DFT results

Within DFT (LDA), CsKZnSiTe$_{4}$ in I222 is found to have a ΔE$_{f}$ of -0.6 eV/atom. TiAg$_{2}$ in P4/nmm was studied in OFR2 (remark: doubtful: it includes the strain energy of another functional's geometry), where its ΔE$_{f}$ equals 0.0 eV/atom. BaCuO2 in P4/mmm was studied in DFT-r2SCAN, where its ΔE$_{f}$ equals -1.8 eV/atom. RhCu$_{2}$Al$_{4}$ in Cmmm was studied in OFR2, where its ΔE$_{f}$ equals -0.5 eV/atom. InGa4As2Sb3 in Imm2 was studied in DFT-HSE06, where its ΔE$_{f}$ equals -0.3 eV/atom. Li$_{4}$ZnCuAl$_{2}$ in Cmmm was studied in DFT-PBEsol, where its ΔE$_{f}$ equals -0.1 eV/atom. Within MS1, SnPbGeSi in I212121 (remark: doubtful: it includes the strain energy of another functional's geometry) is found to have a ΔE$_{f}$ of 0.2 eV/atom. Within DFT-PBEsol, AuInSSe in I212121 is found to have a ΔE$_{f}$ of -0.3 eV/atom. Within DFT-PBEsol, Sr$_{2}$Pd in I4/mmm is found to have a ΔE$_{f}$ of -0.4 eV/atom. Lu$_{2}$In in P6$_{3}$/mmc was studied in SG4, where its ΔE$_{f}$ equals -0.4 eV/atom. Within PET-MAD-S 1.6 (machine-learned potential), AuSn in P2/m is found to have a ΔE$_{f}$ of 0.1 eV/atom. Experiment gives AuSn (hexagonal, P63/mmc) a formation enthalpy of -30.5 kJ/mol (298 K). Within DFT-r2SCAN, AlPS$_{2}$Te$_{2}$ in P1 is found to have a ΔE$_{f}$ of -0.4 eV/atom. Within DFT-PBEsol, BaSr2Mn2O8 in R3m is found to have a ΔE$_{f}$ of -2.4 eV/atom. Within PET-OMat-S (machine-learned potential), Zr$_{4}$IrGa in I422 is found to have a ΔE$_{f}$ of -0.5 eV/atom. Within PET-OMat-S (machine-learned potential), ordered CsPbCl$_{2.5}$Br$_{0.5}$ in Amm2 is found to have a ΔE$_{f}$ of -1.7 eV/atom. BaLaZn3In in P3m1 was studied in DFT-r2SCAN, where its ΔE$_{f}$ equals -0.4 eV/atom.